{"formula": "calcium nickel palladium phosphide (CaNiPdP2)", "sg": "I-4m2", "xc": "DFT (r2SCAN)", "theoretical density [g/cm^3]": 5.75, "energy above the convex hull of competing phases [meV per atom]": 49, "cohesive energy per atom [eV/atom]": 4.40, "total DOS at the Fermi energy [per eV per atom]": 0.41}
{"formula": "lithium molybdenum fluoride (Li3MoF6)", "sg": "R3", "xc": "r²SCAN+U", "theoretical density [g/cm^3]": 3.65, "energy above the convex hull of competing phases [meV per atom]": 6}
{"formula": "rhenium gold phosphide (ReAuP4)", "sg": "C2/m", "case": "treated as non-magnetic", "xc": "DFT (r2SCAN)", "theoretical density [g/cm^3]": 8.18, "cohesive energy per atom [eV/atom]": 4.31, "total DOS at the Fermi energy [per eV per atom]": 0.022}
{"formula": "SrY4Se5", "sg": "R-3m", "xc": "r²SCAN+rVV10", "theoretical density [g/cm^3]": 5.63, "energy above the convex hull of competing phases [meV per atom]": 6, "cohesive energy per atom [eV/atom]": 5.39, "total DOS at the Fermi energy [per eV per atom]": 0.38}
{"formula": "Re3N", "sg": "P-6m2", "xc": "DFT (r2SCAN)", "theoretical density [g/cm^3]": 19.46, "energy above the convex hull of competing phases [meV per atom]": -64, "cohesive energy per atom [eV/atom]": 6.96, "total DOS at the Fermi energy [per eV per atom]": 0.42}
{"formula": "cesium nickel telluride (CsNi2Te2)", "sg": "I4/mmm", "xc": "DFT (r2SCAN)", "theoretical density [g/cm^3]": 6.20, "energy above the convex hull of competing phases [meV per atom]": 50, "cohesive energy per atom [eV/atom]": 3.37, "total DOS at the Fermi energy [per eV per atom]": 0.74}
{"formula": "ZrO2", "sg": "P42/nmc", "xc": "r²SCAN+rVV10", "theoretical density [g/cm^3]": 6.09, "energy above the convex hull of competing phases [meV per atom]": 20, "cohesive energy per atom [eV/atom]": 7.67, "experiment": "density 6.1 g/cm³ (tetragonal, theoretical density); ZrO2 (phase not stated): cohesive energy 7.573 eV per atom (heats of formation)"}
{"formula": "sodium cadmium phosphide (NaCdP)", "sg": "Pnma", "xc": "DFT (r2SCAN)", "theoretical density [g/cm^3]": 4.41, "energy above the convex hull of competing phases [meV per atom]": -96, "cohesive energy per atom [eV/atom]": 2.30}